DFT results

When the S(O)–Ti(Hf) complex in monoclinic HfO2 (P21/c, monoclinic) (charge -1, spin 1/2, on the O site with 3 Hf at a mean 2.08 Å, about C1 symmetry, nucleus: Hf with 6 O at 2.04 to 2.29 Å and 1 S at 2.49 Å, 3.95 Å from the atom with the most spin) is calculated with HSE (remark: hardly checked against measurements for such a metal; the isotropic part lacks core polarization), the ¹⁷⁷Hf isotropic hyperfine parameter a_iso is 8.39 MHz and the ¹⁷⁷Hf anisotropic hyperfine parameter b (A∥ = a + 2b) is 0.62 MHz.
We ran r²SCAN on V(Y) in bixbyite Y2O3 (on the Y site with 6 O neighbours at a mean 2.28 Å, net spin 1 μB at charge 0 and 0 μB at charge -1) (remark: one charge is never the lowest (negative U); this method missed its lab check) and found that its acceptor ionization energy (0/-1) is 1.22 eV and its charge-state transition level (0/-1) under the CBM is 3.45 eV.
We ran r²SCAN on an O atom (bonded to 4 In; to 3 In without the defect; 3.66 Å from the defect) at interstitial H (charge -1; as a hydroxyl; nearest metals In at 2.4 Å, In at 2.7 Å, In at 2.8 Å, In at 2.8 Å and Zn at 3.2 Å) in a-InZnO (In:Zn = 5:1) (remark: such values missed their lab check; a learned potential made the glass; it may ionize in a larger cell; metals trap two of the electrons, and in HSE06 such forms are almost never as stable as charge +1; includes a lasting rearrangement of the glass) and found that its nuclear quadrupole coupling constant C_Q of ¹⁷O is -0.92 MHz and its quadrupole asymmetry parameter η is 0.80.
When single Cs atom on freestanding GaSe monolayer with one Se vacancy in the top Se layer is calculated with HSE06+rVV10 on r²SCAN+rVV10 geometries (remark: the same calculation in r2SCAN+rVV10 missed its lab check), the −ΔE_ads at the most stable site, relative to the free atom is 2.52 eV and the energy at the most stable site relative to an adatom on the pristine sheet is -1.26 eV.
When the Ca(Zr)–F(i) complex in monoclinic ZrO2 (charge -3, atom: O with 3 Zr at 1.99 to 2.86 Å, 1 Ca at 2.35 Å, 1 F at 2.39 Å and 1 O at 2.43 Å, 2.3 Å from the defect) is calculated with HSE06 ΔSCF on r²SCAN geometries (remark: such values missed their lab check), the O 1s core-level shift relative to the same site in the perfect crystal is -1.31 eV and the O 1s core-level binding energy shift relative to the average over O sites in the perfect crystal is -1.56 eV.
When the etch step CH2F2(g) → CH2F (on 1 O) + F (on 2 In) (CH2F2 breaking its C-F bond) on bare bixbyite In2O3(111) (1.78 nm² cell) is calculated with r²SCAN+rVV10 (remark: charges from the smooth valence density), the partial charge (Bader) on the reacting indium at the transition state is 1.97 e, the partial charge (Bader) on the reacting oxygen at the transition state is -1.18 e, the partial charge (Bader) on the reacting carbon at the transition state is 0.79 e and the partial charge (Bader) on the reacting fluorine at the transition state is -0.72 e.
When the reaction Mo(CH2CHCH2)Cp(CO)2* + O* → Mo(cyclo[CCHCHCHCH])(CH2CHCH2)(CO)2* + OH* on Mo(110) precovered with 9.1 O per nm² (1.75 nm² cell) is calculated with harmonic transition-state theory on optB88-vdW//rev-vdW-DF2 (remark: the same calculation in rev-vdW-DF2 missed its lab check on clean surfaces' barriers; may be too fast, as any rise to the separated fragments isn't counted), the common logarithm of the rate constant of the forward reaction in s⁻¹ per site, at 200 °C and unit coverages is -7.4, the common logarithm of the rate constant of the forward reaction in s⁻¹ per site, at 300 °C and unit coverages is -4.0 and the common logarithm of the rate constant of the forward reaction in s⁻¹ per site, at 400 °C and unit coverages is -1.7.
We ran r²SCAN molecular dynamics on the sulfur recoil atom in WS2 (2H polytype, bonded to 3 W, 150-atom cell at 0 K, at r2SCAN+rVV10's lattice, kicked about 3° off [10-10], 65° from pointing at a bonded neighbour, on a line that passes 1.4 Å from the W atom 3.7 Å ahead, one trajectory after a recoil of 24.8 eV) (remark: may be off, as a trajectory didn't conserve energy well) and found that its PKA displacement at t = 3.7 fs is 0.45 Å, its PKA displacement at t = 5.6 fs is 0.67 Å, its PKA displacement at t = 8.55 fs is 1.01 Å, its PKA displacement at t = 11.68 fs is 1.34 Å, its PKA displacement at t = 17.4 fs is 1.89 Å and its PKA displacement at t = 27.4 fs is 2.65 Å.